With LDA+U, we obtain for Pb3Sn2TiO9 in #6 an electron effective mass of 0.37 m_e.
Calculations on cubic K2MnF6 (on the lattice of Rb2MnF6) with r2SCAN yield an electron effective mass of 3.12 m_e.
Calculations on KLiTa2O6 in #155 with PBEsol yield an electron effective mass of 0.48 m_e.
Calculations on PbCdTe2 in #156 with vdW-DF-cx yield an electron effective mass of 0.31 m_e.
With PBEsol, we obtain for ScYO3 in P63/mmc an electron effective mass of 0.51 m_e.
Calculations on a two-dimensional (2D) nanosheet of PbO (-1.2% uniaxial strain in its plane, at right angles to a shortest lattice vector) with GLLB-SC yield an electron effective mass of 0.43 m_e.
With r2SCAN+rVV10, we obtain for Sn4S2TeSe in #6 an electron effective mass of 0.27 m_e.
With LDA+U, we obtain for TiSi2O6 in #5 (remark: doubtful) an electron effective mass of 3.85 m_e.
With rev-vdW-DF2, we obtain for LuTaN2F2 in P-4m2 an electron effective mass of 0.81 m_e.
With PBEsol, we obtain for LaSc2LuO6 in #155 an electron effective mass of 0.65 m_e.
Calculations on a sheet of Bi4Te3Se3 (+0.75% biaxial strain in its plane) with PBE yield an electron effective mass of 0.10 m_e.
With PBE+D3(BJ), we obtain for RbTlBi2O4 in C2 (+2% uniaxial strain along [100]) (remark: doubtful: the k-points may have missed a band edge, or a crossing of bands) an electron effective mass of 0.67 m_e.